Computed values

[transition-state theory on optB88-vdW//r2SCAN+rVV10] clean Cu(111), RuO4 adsorbed on a full inhibitor layer of pivalic acid (bound by tBuCOOH → C5H9O2* + ½ H2; 3.4 per nm²), 1.48 nm² supercell (remark: not checked against measurements; the inhibitors move aside, over an unknown barrier; with estimated vibrations): Arrhenius activation energy of molecular desorption (250 °C) = 2.48 eV, log10 of the rate constant of molecular desorption in s⁻¹ (150 °C) = -12.6, log10 of the rate constant of molecular desorption in s⁻¹ (250 °C) = -6.9, log10 of the rate constant of molecular desorption in s⁻¹ (350 °C) = -3.1
[PBEsol] body-centered cubic wolfram, Mn at a substitutional site (Mn_W) (remark: a doubtful electronic state): local moment on the solute = 2.0 μB, change in the total moment from the defect = 2.2 μB
[r2SCAN] Re substituted at the W position in non-crystalline WN, average over sites (remark: a learned potential made the glass): Bader charge of Re = 1.03 e, Bader volume of Re = 14.4 Å³, magnetic moment of Re = 0.0 μB, distance from Re to its nearest atom = 2.01 Å
[B2GP-PLYP-D3(BJ)//ωB97X-D3(BJ)] dissociative electron attachment to gas-phase CCl2 yielding CCl⁻ + Cl (remark: not checked against measurements): thermochemical threshold energy at 0 K = 2.03 eV
[rev-vdW-DF2] a stack of MoS2, WS2 and WS2 (bottom to top) in AbA BaB CbC stacking, sites lettered from the bottom, anions in capitals, strained to a common lattice (remark: not checked against measurements): lattice constant = 3.168 Å, interlayer binding energy (per interface) = 22.57 meV/Å², electrostatic potential step (vacuum above minus below) = 96.1 mV, out-of-plane 2D polarization (positive upward) = 0.851 pC/m
[PBEsol] tetragonal ZrO2:Y,V (P42/nmc, 9.38% Y and 9.38% V relative to all cations), 0 GPa, Zr26Y3V3O64 quasirandom supercell, single configuration (remark: not checked against measurements): mean optical permittivity = 5.64
[HSE06 on r2SCAN geometries] low-density a-InGaZnO4 (ρ = 4.75 g/cm³), O atom (bonded to 1 In, 1 Ga and 1 Zn; 3.19 Å from the defect) at an O vacancy holding one H (charge +1; as H on metal; the missing O was bonded to 1 Ga and 3 Zn; nearest metals Ga at 1.7 Å, Zn at 2.0 Å, Zn at 2.3 Å, Zn at 2.6 Å and Ga at 3.8 Å) (remark: such values missed their lab check; a learned potential made the glass): quadrupole coupling C_Q of ¹⁷O = 6.04 MHz
[PBE0-D3(BJ)//ωB97X-D3(BJ)] gas-phase ionizing electron–Zn(OAc)2 collision yielding Zn(OAc) + OAc⁺ + 2e (fragment ion rearranged) (remark: not checked against measurements): thermochemical threshold energy at 0 K = 12.09 eV